DFT results

* Ga2Pt2ScZn2(0001) (R-3m), 6.9 Å slab: LDA density of states within about 0.2 eV of the Fermi level 0.517 states/eV per atom
* AuCsO (I4/mmm): PBEsol shear modulus (Hill average) 9.88 GPa, Young's modulus (Hill average) 26.34 GPa, elastic constant C11 45.57 GPa, elastic constant C12 19.23 GPa, elastic constant C13 14.18 GPa, elastic constant C33 49.62 GPa
* ClScSe (Pmmn), freestanding sheet, 3-layer: r2SCAN+D3(BJ) ionization potential 6.36 eV
* Hf4SnS3Se7 (P3m1): PET-OMat-S+D3(BJ) (machine-learned potential) shear modulus (Hill average) 24.88 GPa, Young's modulus (Hill average) 61.40 GPa, elastic constant C11 123.7 GPa, elastic constant C12 32.35 GPa, elastic constant C13 10.34 GPa, elastic constant C33 43.85 GPa
* Pb4Th5 (P6_3/mcm), Sb on the Pb site (SbPb) (9-fold site), 1/16 substitution: HSE06 density of states within about 0.4 eV of the Fermi level 0.564 states/eV per atom
* BaRh6Si4 (P-6m2), Ga on the Si site (GaSi) (9-fold site), 1/12 substitution: HSE12s density of states within about 0.4 eV of the Fermi level 0.276 states/eV per atom
* HfLuO5Sc (Cmc2_1), Cl on the O site (ClO) (site 2 of 5), 1/20 substitution: PBEsol net spin moment of the cell 1 μB, largest spin moment on one atom 0.064 μB
* Ba8Ca (I4/mmm), (100) surface, 12.8 Å film: PBEsol work function 2.43 eV